Computed values

1. the reaction RuCl2(CO)3* → RuCl(CO)3* + Cl* on Al-terminated RuAl(100) precovered with 3.7 C2H5 per nm², 1.07 nm² cell: r2SCAN+rVV10//rev-vdW-DF2 (remark: the same calculation in rev-vdW-DF2 missed its lab check on clean surfaces' barriers; the layer rearranges into a higher form than its reference, and a lower one may exist) barrier height from the adsorbed reactant to the transition state 0.68 eV, transition-state energy relative to the gas-phase reactant -3.03 eV
2. one Br atom on free-standing graphene with a divacancy whose 4 rim atoms each carry one H, at the transition state for passing through: r2SCAN+rVV10 guest harmonic frequency ω (highest mode, sheet held rigid) 274 cm⁻¹, 2nd highest harmonic wavenumber of the guest with the sheet frozen 215 cm⁻¹